Calculated properties

Formula & Space group & Case & measured & Method & Result \\
\hline
BaSrCo4P8 & P4/mmm & +3% biaxial strain in the (001) plane, other dimensions held & - & TM & density of states within about 0.4 eV of the Fermi level 0.578 states/eV per atom \\
orthorhombic In$_7$Pb$_5$ & Pmm2 & biaxial ε$_∥$ = +0.75%, (001) plane & - & HISS & density of states within about 0.4 eV of the Fermi level 0.405 states/eV per atom; mean in-plane stress, positive in tension 0.359 GPa \\
CuAl4MnSe8 & R3m & - & - & HSE06 & density of states within about 0.4 eV of the Fermi level 0.129 states/eV per atom; spin polarisation near the Fermi level 99.03 %; largest spin moment on one atom 4.285 μB \\
trigonal NbSeS & P3m1 & - & - & LDA & density of states within about 0.4 eV of the Fermi level 0.546 states/eV per atom \\
Fe2Co4AlGa & P4/nmm & - & - & r2SCAN & density of states within about 0.4 eV of the Fermi level 0.417 states/eV per atom; spin polarisation near the Fermi level -9.44 %; largest spin moment on one atom 2.915 μB \\
rhombohedral SnTi$_3$S$_8$ & R$\bar{3}$m & - & - & LDA & density of states within about 0.4 eV of the Fermi level 0.212 states/eV per atom \\
Ta2NbW5 & Fmmm & - & - & SOGGA & density of states within about 0.4 eV of the Fermi level 0.516 states/eV per atom \\
CoPd3 & Pmmn & spins up-up-down-down & CoPd3 (phase not stated): ordered moment 2 μB (for Co, neutron diffraction) & r2SCAN & density of states within about 0.4 eV of the Fermi level 1.026 states/eV per atom; largest spin moment on one atom 2.413 μB; energy relative to the parallel start 89.97 meV per Co atom \\
orthorhombic BaSrPdAg$_3$Ga$_4$ & I2$_1$2$_1$2$_1$ & +4.5% strain applied along the [001] axis & - & PBEsol & density of states within about 0.4 eV of the Fermi level 0.532 states/eV per atom; energy relative to the unstrained cell 4.355 meV/atom; uniaxial stress, positive in tension 1.547 GPa \\
orthorhombic Rh$_2$ZnPdBi$_8$ & Cmmm & - & - & r2SCAN & density of states within about 0.4 eV of the Fermi level 0.397 states/eV per atom; energy relative to the I4/mmm order 4.617 meV/atom \\
trigonal Ni$_7$PtSn$_8$ & P$\bar{3}$m1 & -1.5% strain applied along the [1$\bar{1}$00] axis & - & r2SCAN+SOC & density of states within about 0.4 eV of the Fermi level 0.439 states/eV per atom \\
cubic Mo$_4$Au$_3$O$_{12}$ & Im$\bar{3}$ & - & - & r2SCAN & density of states within about 0.4 eV of the Fermi level 0.288 states/eV per atom \\
trigonal B$_2$NAs & P3m1 & in the B$_2$NP lattice & - & LDA & density of states within about 0.4 eV of the Fermi level 0.294 states/eV per atom \\
orthorhombic W$_2$Au$_{10}$Zn$_3$Pd & Amm2 & biaxial ε$_∥$ = -1%, (001) plane & - & PBEsol & density of states within about 0.4 eV of the Fermi level 0.491 states/eV per atom; energy relative to the unstrained cell 1.714 meV/atom; mean in-plane stress, positive in tension -1.663 GPa \\
cubic MoCu$_3$S$_4$ & P$\bar{4}$3m & - & - & r2SCAN & density of states within about 0.4 eV of the Fermi level 0.371 states/eV per atom; spin polarisation near the Fermi level 81.80 %; largest spin moment on one atom 0.598 μB \\
trigonal NbW$_4$Si$_3$C$_8$ & P3m1 & - & - & MS-B86bl & density of states within about 0.4 eV of the Fermi level 0.451 states/eV per atom \\